Be on Al's site next to O on N's site in wurtzite AlN (P63mc) (charge 0, atom: Al with 1 O at 1.84 Å and 3 N at 1.87 to 1.88 Å, 1.8 Å from the defect) was studied in HSE06 ΔSCF on r2SCAN geometries (remark: such values missed their lab check, which had only other elements), where its core-level Al 2p binding-energy shift (relative to the perfect crystal) equals 0.48 eV.
The complex formed by substitutional Al and substitutional S (AlC–SC) in diamond (C) (charge -1, atom: Al with 3 C at 1.74 to 1.75 Å and 1 S at 1.99 Å, part of the defect) was studied in PBEsol ΔSCF on r2SCAN geometries (remark: such values missed their lab check, which had only other elements; one k-point can split like atoms by about 0.3 eV), where its core-level Al 2p binding-energy shift (relative to Al on C's site at charge -1) equals 0.61 eV.
An Al atom (bonded to 1 F at 1.73 Å and 4 O at 1.80 to 1.96 Å; bonded to the added F; 1.7 Å into the amorphous Al2O3 from the interface) at an O vacancy with added F (charge +1; 1.4 Å into the amorphous Al2O3 from the interface) in a stack of In2O3(001) (bixbyite, Ia-3) with an amorphous Al2O3 overlayer was studied in HSE06 ΔSCF (remark: atoms' shifts narrowly missed their lab check; one small model of the interface; the frozen core made Al's shifts 12% off in test molecules), where its core-level Al 2p binding-energy shift (relative to the same atom without the defect) equals 0.65 eV.
An Al atom (bonded to 4 O at 1.78 to 1.86 Å; 1.7 Å from the defect's centre; 3.0 Å into the amorphous Al2O3 from the interface) at an O vacancy (charge +2; 1.9 Å into the amorphous Al2O3 from the interface) in a stack of amorphous Al2O3 on β-Ga2O3(-201) was studied in PBEsol ΔSCF on HSE06 geometries (remark: atoms' shifts narrowly missed their lab check; one small model of the interface; the glass has partly ordered; the frozen core made Al's shifts 12% off in test molecules), where its core-level Al 2p binding-energy shift (relative to the mean line inside the amorphous Al2O3 without the defect) equals 1.06 eV, its initial-state part of the Al 2p shift (relative to the mean line inside the amorphous Al2O3 without the defect) equals 1.06 eV and its final-state (screening) part of the Al 2p shift (relative to the mean line inside the amorphous Al2O3 without the defect) equals 0.00 eV.
Within PBEsol ΔSCF on r2SCAN geometries, the complex formed by Al at the Hf position and F at the O position (AlHf–FO) in ordered Hf0.5Zr0.5O2 (Pc, #7) (polar orthorhombic phase, Hf and Zr in alternate (001) planes, charge -2, on the O site with 2 Hf at 2.04 to 2.13 Å and 1 Zr at 2.17 Å, atom: Al with 5 O at 1.89 to 2.00 Å and 1 F at 1.92 Å, part of the defect) (remark: such values missed their lab check, which had only other elements) is found to have a core-level Al 2p binding-energy shift (relative to Al on Hf's site at charge -1) of 0.02 eV.
Within r2SCAN ΔSCF on HSE06 geometries, an Al atom (bonded to 1 Ga at 2.39 Å and 3 As at 2.46 to 2.47 Å; bonded to the added Ga; 3.5 Å into the Al0.25Ga0.75As from the interface) at Ga on As's site (charge -2; 5.0 Å into the Al0.25Ga0.75As from the interface) in a stack of pseudomorphic Al0.25Ga0.75As on GaAs(001) (remark: atoms' shifts narrowly missed their lab check; one small model of the interface; the alloy is an ordered stand-in; the frozen core made Al's shifts 12% off in test molecules) is found to have a core-level Al 2p binding-energy shift (relative to the same atom without the defect) of -1.33 eV.
Within HSE06 ΔSCF on HSE06+D3(BJ) geometries, an Al atom (bonded to 4 O at 1.71 to 1.86 Å; 1.7 Å from the defect's centre; 1.9 Å into the amorphous Al2O3 from the interface) at an O dangling bond (backed by two Al) (charge -1; 1.6 Å into the amorphous Al2O3 from the interface) in a stack of a-Al2O3/1L-MoS2 heterostructure (remark: atoms' shifts narrowly missed their lab check; one small model of the interface; the frozen core made Al's shifts 12% off in test molecules) is found to have a core-level Al 2p binding-energy shift (relative to the mean line inside the amorphous Al2O3 without the defect) of -1.66 eV.
Within HSE06 ΔSCF on r2SCAN geometries, the complex formed by F at the O position and the La vacancy (FO–VLa) in rhombohedral LaAlO3 (R-3c, #167) (charge -2, atom: Al with 5 O at 1.86 to 1.91 Å and 1 F at 1.98 Å, 2.0 Å from the defect) (remark: such values missed their lab check, which had only other elements) is found to have a core-level Al 2p binding-energy shift (relative to the perfect crystal) of 0.15 eV.